Computed values

We ran DFT (PBEsol) on hexagonal Al3Cr (P6_3/mmc) and found that its electronic DOS in a window of about ±0.2 eV centered on the Fermi energy is 0.500 states/eV per atom, its spin polarisation of the electronic states near the Fermi level is 2.18 %, its highest spin moment of any atom is 2.246 μ_B, its E_MCA (positive: easy axis, negative: easy plane) is -0.003 meV per atom, its MCA energy density (+ easy axis, − easy plane) is -0.039 MJ/m³ and its orbital contribution to the magnetic moment of the most magnetic element is -0.011 μ_B.

We ran mBEEF on orthorhombic PdTa3(100) surface (Cmmm) (t_film = 8.6 Å) and found that its electronic DOS in a window of about ±0.2 eV centered on the Fermi energy is 1.028 states/eV per atom.

We ran DFT (PBEsol) on monoclinic AgAuPd (C2) and found that its electronic DOS in a window of about ±0.2 eV centered on the Fermi energy is 0.325 states/eV per atom, its Voigt–Reuss–Hill shear modulus is 47.05 GPa, its polycrystalline Young's modulus (Hill) is 128.9 GPa, its ν_VRH is 0.370, its polycrystalline P-wave velocity is 4.000 km s⁻¹ and its polycrystalline shear wave velocity is 1.816 km s⁻¹.

When tetragonal FeMnYGe2(100) surface (I-4m2) (t_film = 5.8 Å) is calculated with DFT (PBEsol), the electronic DOS in a window of about ±0.2 eV centered on the Fermi energy is 0.829 states/eV per atom, the spin polarisation of the electronic states near the Fermi level is -9.82 % and the highest spin moment of any atom is 2.836 μ_B.